Crystal  System  Functional  Remark  Energy separation from the monolayer WS2 VBM up to the (+1/0) transition level [eV]
interstitial H near the interface of amorphous HfO2 on monolayer WS2  0.4 Å into the monolayer WS2 from interface 1, bonded to 1 O at charge +1, bonded to 1 Hf at charge -1  TASK  one site in one model; one charge is only metastable; the same calculation in HSE06 missed its lab check  3.86